Simulation summary

TiN(111), with a full layer of O in the places of the next N, and H on one O in three, carrying the product of O-H* + RuO4 → O* and (RuO4·H)*, H2 adsorbed, 0.93 nm² cell | transition-state theory on r2SCAN+rVV10 (remark: not checked against measurements; a structure isn't fully relaxed; includes a rearrangement of the surface; the adsorbed molecule has a nearly broken bond; the reference surface relaxed to a lower form) | Arrhenius activation energy for molecular desorption (250 °C) 0.99 eV | log10(ν_des / s⁻¹) for desorption of the intact molecule at 250 °C 15.7 | log10 of the rate constant for non-dissociative desorption in s⁻¹ at 150 °C 3.9 | log10 of the rate constant for non-dissociative desorption in s⁻¹ at 250 °C 6.2 | log10 of the rate constant for non-dissociative desorption in s⁻¹ at 350 °C 7.7 | log10 of the rate constant for non-dissociative desorption in s⁻¹ at 450 °C 8.8
amorphous Si3N4 with 4.3 NH2 and 4.3 NH per nm², AsH3 adsorbed, 1.16 nm² cell | transition-state theory on ωB97M-V//r2SCAN+rVV10 (remark: not checked against measurements; one patch of a glass that a learned potential made; the slab has a lower form) | Arrhenius activation energy for molecular desorption (250 °C) 0.30 eV | log10 of the rate constant for non-dissociative desorption in s⁻¹ at 150 °C 11.3 | log10 of the rate constant for non-dissociative desorption in s⁻¹ at 250 °C 12.0 | log10 of the rate constant for non-dissociative desorption in s⁻¹ at 350 °C 12.4 | log10 of the rate constant for non-dissociative desorption in s⁻¹ at 450 °C 12.7